Within r²SCAN, Cl at a Si site of the [001] Σ5 (310) symmetric tilt grain boundary in C1 (CaF2-type) NiSi$_{2}$ (Si substitutional site, 1.7 Å off the boundary plane, 1 solute/0.92 nm²) (remark: not checked against measurements; the solute relaxes over 1 Å off that site) is found to have a ΔE$_{seg}$ from a substitutional site in bulk NiSi$_{2}$ (negative = attractive) of -1.81 eV. Cl replacing Ni at the coincidence interface joining the Si-terminated (111) face of NiSi$_{2}$ to the N-terminated (111) face of TiN (substitutional solute on the Ni sublattice at 1.2 Å from the interfacial plane, 0.88 nm² per solute, 7:12 supercell matching, rotation 10.9°, in-plane strain in TiN of -2.8% and -2.8%) was studied in r²SCAN (remark: not checked against measurements; an idealized interface, with no sites tried inside the TiN; the solute relaxes over 1 Å off that site), where its ΔE$_{seg}$ from a substitutional site in bulk NiSi$_{2}$ (negative = attractive) equals -3.46 eV.